Calculated properties

According to r2SCAN meta-GGA, Zn6RuMg12 (R-3) has a minimum ruthenium–zinc bond distance d_min of 2.68 Å, a minimum magnesium–ruthenium bond distance d_min of 2.77 Å and a minimum magnesium–zinc bond distance d_min of 2.77 Å.
According to r2SCAN meta-GGA, Cs7Ca4N45 (P-1) has a shortest N–N distance of 1.16 Å, a minimum calcium–nitrogen bond distance d_min of 2.38 Å and a minimum cesium–nitrogen bond distance d_min of 3.20 Å.